Computed values

With MACE-MPA-0 (machine-learned potential), we obtain for tetragonal Be2STe (I-42d) a mean atomic volume of 18.8 Å³/atom.